Simulation summary

* GeSb$_2$O$_6$ (P312, No. 149): r²SCAN+D4 share of Sb s in the valence edge 30 %
* Hf$_3$TaON$_5$ (P1, No. 1): HSE06 theoretical least direct gap 3.50 eV, density 10.67 g/cm³